Simulation summary

With rev-vdW-DF2, we obtain for a (100)-oriented surface of orthorhombic Ga₂PdHf (space group Pnma) (slab thickness = 6.5 Å) (remark: doubtful) a work function of 4.5 eV.

Calculations on a (100)-oriented surface of tetragonal Ga₂AgRh₂ (space group P4/mbm) (slab thickness = 10.6 Å) with HSE06 (remark: doubtful) yield a work function of 4.3 eV.

With HSE06, we obtain for Sn at the vanadium position in a sheet of V₂PtS₆ (sublattice concentration 1/6) (remark: doubtful) a work function of 6.1 eV.

With TM, we obtain for a two-dimensional (2D) nanosheet of tetragonal V₂Se (space group P4/nmm) (1L nanosheet) a work function of 4.0 eV.

Calculations on a (11-20)-oriented surface of rhombohedral Y₂TeS (space group R3m) (slab thickness = 9.9 Å) with r²SCAN+rVV10 yield a work function of 3.3 eV.

Calculations on Pb at the Sb position in a sheet of Sb₂Te₃ (diantimony tritelluride) (x_Pb = 25%) with LDA yield a work function of 5.2 eV.

Calculations on a (110)-oriented surface of tetragonal BiSnGa (space group I4mm) (slab thickness = 12.2 Å) with PBEsol+D3(BJ) yield a work function of 4.1 eV.

With SOGGA, we obtain for a (100)-oriented surface of tetragonal NbYSi (space group P4/nmm) (slab thickness = 5.9 Å) a work function of 3.6 eV.

Calculations on a (110)-oriented surface of tetragonal MoWTa₂ (space group P4mm) (slab thickness = 9.0 Å) with LDA yield a work function of 4.9 eV.

Calculations on a (110)-oriented surface of orthorhombic Sn₂Pt₃ (space group Pnma) (slab thickness = 8.9 Å) with r²SCAN yield a work function of 4.7 eV.

With HSE06, we obtain for a (10-10)-oriented surface of hexagonal Al₃CuY₂ (space group P6₃/mmc) (slab thickness = 14.3 Å) a work function of 3.2 eV.

With LDA, we obtain for a (010)-oriented surface of orthorhombic NiFeTi₄ (space group Cmmm) (slab thickness = 14.3 Å) (remark: doubtful) a work function of 4.0 eV.

With r²SCAN+SOC, we obtain for a (001)-oriented surface of orthorhombic IrCa₂Sr (space group Cmcm) (slab thickness = 9.2 Å) a work function of 2.8 eV.

With PBEsol, we obtain for a (100)-oriented surface of tetragonal ZrS (zirconium monosulfide) (space group P4/nmm) (slab thickness = 16.1 Å) a work function of 3.4 eV.

Calculations on a (110)-oriented surface of orthorhombic La₄As₂TeS (space group Imma) (slab thickness = 6.1 Å) with PBEsol yield a work function of 3.0 eV.

Calculations on a (110)-oriented surface of tetragonal Al₄GaPt (space group I4₁/amd) (slab thickness = 10.5 Å) with HSE06 yield a work function of 4.5 eV.

Calculations on a (100)-oriented surface of tetragonal Sn₂Ba₃ (space group P4₃2₁2) (slab thickness = 6.5 Å) with r²SCAN yield a work function of 2.3 eV.

Calculations on the (110) surface of WO2 (space group Fm-3m) (3.5 Å film) with r²SCAN yield a work function of 3.9 eV. Measurements on WO2 (P21/c) find a work function of 4.95 eV.

Calculations on the (101) surface of TiRu5Si4 (space group P4/mmm) (5.8 Å film) with PBEsol yield a work function of 4.4 eV.

With r²SCAN, we obtain for a (101)-oriented surface of tetragonal AlRu₂Sc₃ (space group P4/mmm) (slab thickness = 9.2 Å) a work function of 3.6 eV.

Calculations on a (11-20)-oriented surface of rhombohedral PtY₂Te (space group R-3m) (slab thickness = 8.2 Å) with HSE06 yield a work function of 3.4 eV.

With PBEsol, we obtain for a (110)-oriented surface of tetragonal SnAu (space group P4/mmm) (slab thickness = 19.5 Å) a work function of 4.4 eV.

Calculations on a (11-20)-oriented surface of rhombohedral NiBa₂P (space group R3m) (slab thickness = 4.1 Å) with PBEsol yield a work function of 2.4 eV.

Calculations on a (100)-oriented surface of tetragonal BiSn₂Ga₂ (space group P4/mbm) (slab thickness = 12.8 Å) with r²SCAN+SOC yield a work function of 4.0 eV.

Calculations on a (0001)-oriented surface of rhombohedral Sn₂Pd₄Mg (space group R-3m) (slab thickness = 21.7 Å) with HSE06 yield a work function of 4.4 eV.

With HISS+SOC, we obtain for a (110)-oriented film of CdLu (thickness ~13 Å, Pd replacing the outermost Cd atoms) (remark: doubtful) a work function of 3.4 eV.

With PBEsol, we obtain for the (0001) surface of Ca2Pd6Si (space group R-3m) (5.0 Å film) a work function of 4.6 eV.

With GAM, we obtain for a (10-10)-oriented surface of hexagonal Ag₅Au (space group P-62m) (slab thickness = 12.9 Å) a work function of 4.0 eV.

With HSE06, we obtain for a (001)-oriented surface of monoclinic Pt₂Co₅ (space group C2/m) (slab thickness = 17.1 Å) a work function of 4.4 eV.

Calculations on a (110)-oriented film of ThSb (thorium monoantimonide) (~11 Å thick) with HSE06 yield a work function of 3.5 eV.

Calculations on a (110)-oriented film of GaCuIrV (thickness ~10 Å, Mn replacing the outermost Cu atoms) with r²SCAN (remark: doubtful) yield a work function of 4.6 eV.

With HSE06, we obtain for a (100)-oriented surface of tetragonal Co₂CaSiP (space group I4mm) (slab thickness = 7.6 Å) a work function of 4.2 eV.